Computed values

DFT-HSE06 predicts that As on Si's site next to interstitial C in diamond cubic Si (Fd-3m) (charge 0, spin 1/2, about Cs symmetry, nucleus: Si with 4 Si at 2.32 to 2.36 Å, 3.32 Å from the atom with the most spin, mean of 2 alike) (remark: sensitive to the k-mesh; the isotropic part lacks core polarization) has a ²⁹Si isotropic hyperfine coupling constant of -28.6 MHz and an anisotropic HF interaction constant b for ²⁹Si (defined by A∥ = a + 2b) of -4.61 MHz.
r2SCAN on HSE06 geometries predicts that a carbon divacancy in 3C-SiC (#216) (3C polytype, charge +1, spin 1/2, about Cs symmetry, nucleus: Si with 2 C at 2.02 Å and 3 Si at 2.38 to 2.63 Å, 2.63 Å from the atom with the most spin) (remark: the isotropic part lacks core polarization) has a ²⁹Si isotropic hyperfine coupling constant of 88.2 MHz and an anisotropic HF interaction constant b for ²⁹Si (defined by A∥ = a + 2b) of -9.09 MHz.